DFT results

formula	space group	system	functional	distance from the Mn atom to its nearest neighbour, O (charge -1) [Å]	displacement of the Mn atom from the lattice site (charge -1) [Å]
rhombohedral BaTiO3	R3m	Mn on Ba's site	DFT-HSE06	2.13	0.93